Calculated properties

| compound | symmetry | case | functional | remark | result |
|---|---|---|---|---|---|
| α-cristobalite SiO2(101) surface with 4.9 single silanol groups per nm² | - | C atom (in C2H6Ga; bonded to 3 H and Ga; one of 2 alike) of the adsorbed product of the step O-H* + GaMe3 → O-GaMe2* + CH4, surface coverage 0.61 nm⁻² | PBEsol ΔSCF on r²SCAN+rVV10 geometries | its lab check passed, but had no case like this; the product may have lower forms | E_B(C 1s) (adsorbate-free surface E_vac = 0, calibrated to one experimental line) 289.31 eV |
| amorphous multicomponent oxide with In, Ga and Zn cations in a mole ratio of 1:3:2 | - | O atom (bonded to 2 In and 1 Ga at 1.81 to 2.24 Å), defect-free quenched configuration #4 | r²SCAN | such values missed their lab check; a learned potential made the glass | ¹⁷O quadrupolar coupling constant C_Q 4.55 MHz; electric-field-gradient (EFG) asymmetry η 0.54 |
| 4H-carborundum | - | P dopant on a Si site, 4H polytype, charge +1, C3v symmetry, atom: the defect's P, with 4 C as neighbours | PBEsol at r²SCAN's lattice | - | highest local vibrational mode (LVM) frequency with only this atom allowed to move 513 cm^-1 |
| reaction of HCl with Ga(OH)2(H2O)–NH2 (model compound for GaN) that cleaves the Ga–N linkage in aqueous solution | - | 1 M pre-complexed etchant, +3 explicit H2O, new metal-ligand bond forms first | ωB97M-V/C-PCM//B3LYP-D4 | this method missed its lab check; includes the metal's uptake of water; the metal may hold too few waters | relative Gibbs energy of the pre-reactive complex (25 °C, separated reactants as zero) -25.0 kJ/mol; Gibbs free energy of the first transition state (Ga-Cl bond formation) relative to the separated reactants at 25 °C -26.5 kJ/mol; G(intermediate) − G(separated reactants) at 25 °C (bond intact, new non-aqua ligand on the metal) -42.9 kJ/mol; Gibbs energy of the Ga–N cleavage transition state (TS2) at 25 °C measured from the reactants at infinite separation -7.5 kJ/mol; ΔG(separated reactants → product complex) at 25 °C -55.4 kJ/mol |
| gas-phase reaction AlCl2(OEt) → AlCl(OEt) + Cl | - | - | a collision-limit estimate on CCSD(T)//PBE0-D3(BJ) | not checked against measurements | common logarithm of an upper bound on the high-pressure-limit rate constant in s⁻¹ at 200 °C -36.7; common logarithm of an upper bound on the high-pressure-limit rate constant in s⁻¹ at 300 °C -27.3; common logarithm of an upper bound on the high-pressure-limit rate constant in s⁻¹ at 400 °C -20.8 |
| amorphous InGaZnO4 (a-InGaZnO4) | - | Zn atom (bonded to 4 O; 3.67 Å from the defect) at interstitial H (charge -1; as H on metal; nearest metals Zn at 1.7 Å, Ga at 1.7 Å, Zn at 2.7 Å, Ga at 3.2 Å and Ga at 3.2 Å) | r²SCAN | not checked against measurements; a learned potential made the glass; usually not the lowest form at this charge; without the cell's charged background, about 0.2 eV higher per unit of positive charge; with the core hole its sign may differ | Zn 1s XPS binding energy shift (initial-state approximation) referenced to the mean of all Zn sites in the defect-free film 0.08 eV; Zn 1s binding energy shift without final-state effects, relative to the same atom in the absence of the defect -0.43 eV |
| amorphous In-Zn oxide (In:Zn = 1:1) | - | O atom (bonded to 4 In; 2.52 Å from the defect) at an O vacancy (charge +2; the missing O was bonded to 4 In; nearest metals In at 2.3 Å, In at 2.3 Å, In at 2.3 Å, In at 2.5 Å and In at 3.3 Å) | r²SCAN | such values missed their lab check; a learned potential made the glass; the structure isn't a minimum in HSE06; includes a lasting rearrangement of the glass | ¹⁷O quadrupolar coupling constant C_Q 2.15 MHz; electric-field-gradient (EFG) asymmetry η 0.74 |
| CH4 adsorbed on the (100) facet of RuAl with Al as the terminating layer | - | - | r²SCAN+rVV10//rev-vdW-DF2 | the same calculation in rev-vdW-DF2 missed its lab check | E_ads (negative if bound) -0.13 eV |
| CH3NH2 adsorbed on the Co/Si-terminated CoSi2(110) surface | - | - | r²SCAN+rVV10//rev-vdW-DF2 | the same calculation in rev-vdW-DF2 missed its lab check | E_ads (negative if bound) -1.33 eV; reaction energy to form it from the gases CH4, NH3 and H2 -0.19 eV |
| orthorhombic nickel monosilicide (NiSi) | Pnma | silicon atoms randomly occupying nickel lattice sites, defect-to-lattice-site ratio 6.2:100, corresponding to 12% of the nickel positions | LDA on PBEsol geometries | a cell changed shape, which a film might not allow | DOS at E_F 0.34 states/(eV atom) |
| the reaction CH2C(C)CH* + O* → CH2C(C)C* + OH* on Ru(0001) | - | - | harmonic transition-state theory on rev-vdW-DF2 | this method missed its lab check on barriers | log10(k_f/s⁻¹) at 200 °C, per site at unit coverages -4.8; log10(k_f/s⁻¹) at 300 °C, per site at unit coverages -1.6; log10(k_f/s⁻¹) at 400 °C, per site at unit coverages 0.6; log10 of the reverse rate coefficient in s⁻¹ per surface site at 300 °C, for unit coverages of the reacting species 5.7 |
| the gas-phase ion-pair formation e⁻ + SnCl4(NH3) → SnCl3(NH3)⁺ + Cl⁻ + e⁻ | - | - | r²SCAN-D4//ωB97X-D3(BJ) | not checked against measurements | E_th (thermochemical, 0 K) 6.90 eV |
| H-covered GaN(0001)-2×2 with N adatoms | - | reaction SiH4(g) + H* → SiH3* + H2(g) (exchange with a surface group; the molecule's Si atom gives one of its own H atoms to the leaving group, and takes the surface's) at a surface N adatom, 1.05 nm² cell | rev-vdW-DF2//r²SCAN+rVV10 | not checked against measurements | reactant adsorption energy (negative if bound) -0.21 eV; reaction energy after desorption of the gaseous product, relative to the separated reactants -0.49 eV |
| zincblende Si0.5Ge0.5 | - | defect pair of a B dopant on a Ge site and a P dopant on a Si site, an ordered alloy, charge 0, atom: Ge with 3 Si at 2.41 to 2.43 Å and 1 P at 2.43 Å, 2.4 Å from the defect | HSE06 ΔSCF on r²SCAN geometries | such values missed their lab check; one k-point can split like atoms by about 0.3 eV | E_B(Ge 2p) − E_B(Ge 2p, perfect crystal) 0.43 eV |
| Si(001)-2×1 with all other surface sites capped by H | - | band of the rock of SiH3 bonded to Si (2 modes per cell) at the reacting site after the step Si2H6(g) → Si2H5* + H* (at the two atoms of one dimer (bare Si and bare Si)), slab model with a cell area of 2.4 nm² | PBEsol | the product may have lower forms | intensity-weighted centroid of the harmonic frequencies 479 cm^-1 |
| Rh self-diffusion along the coincidence interface of Rh(111) with Ti(0001) | - | 16:13 coincidence cell, rotation angle 13.9°, Ti strained by 1.6% and 1.6% | PBEsol | the same calculation in r2SCAN missed its lab check; an idealized interface; metastable, as the host can rebuild around the defect; a lower path may exist | sum of migration energy along [-101] and any defect formation energy 3.23 eV; sum of migration energy along [1-21] and any defect formation energy 3.23 eV |
| AlH3* + RhCl3* → AlH3Cl* + RhCl2* on Rh(111) | - | - | RPBE//rev-vdW-DF2 | the barrier may be far too high, as the path may not begin at the reactant's lowest pose | activation barrier with respect to the separately adsorbed reactants 0.66 eV |
| gas-phase dissociative ionization e⁻ + Hf(NH2)(NMe2)3 → Hf(NMe2)3⁺ + NH2 + 2 e⁻ | - | - | r²SCAN-D4//ωB97X-D3(BJ) | not checked against measurements | E_th (thermochemical, 0 K) 9.65 eV |
| gaseous Hf(NH2)3⁺ | - | singlet, cation of: triamidohafnium | ωB97X-D3(BJ) | - | zero point energy (ZPE) 2.054 eV |
| Re on Hf's site in free-standing monolayer 1T-HfS2 | - | - | HSE06 | a hybrid suits the metal reservoir poorly; not checked against measurements | formation energy when neutral (from hcp Re and hcp Hf) 4.63 eV |
| oxygen interstitial defect in a-In-Zn-O, In/Zn = 1/2 | - | at a site where it rests at charge 0 as a peroxide ion, with O bonded to Zn at 2.00 Å, Zn at 2.07 Å, In at 2.24 Å, and O bonded to In at 2.19 Å, In at 2.51 Å | HISS | a learned potential made the glass; not checked against measurements, and a related check on crystals missed; a single hole may be bound too weakly; one site in one model; a lower form of another sort isn't counted | (1-/0) acceptor level below the conduction band 0.40 eV; (2-/1-) double acceptor level below the conduction band 2.04 eV; (1-/0) acceptor level above the valence band 2.64 eV; (2-/1-) double acceptor level above the valence band 1.00 eV |
| gas-phase dissociative ionization e⁻ + GeH3Et → GeH3⁺ + C2H5 + 2 e⁻ | - | - | B2GP-PLYP-D3(BJ)//ωB97X-D3(BJ) | not checked against measurements | E_th (thermochemical, 0 K) 11.05 eV |
| amorphous multicomponent oxide with In, Ga and Zn cations in a mole ratio of 3:1:2 | - | Zn atom (bonded to 4 O at 1.99 to 2.06 Å), defect-free quenched configuration #5 | r²SCAN | such values missed their lab check; a learned potential made the glass; the sign means little, as η is near 1 | ⁶⁷Zn quadrupolar coupling constant C_Q 16.8 MHz; electric-field-gradient (EFG) asymmetry η 0.92 |
| gas-phase dissociative ionization e⁻ + PdCp(allyl) → PdCp + allyl⁺ + 2 e⁻ | - | - | r²SCAN-D4//ωB97X-D3(BJ) | not checked against measurements; a structure keeps a stray imaginary mode | E_th (thermochemical, 0 K) 11.41 eV |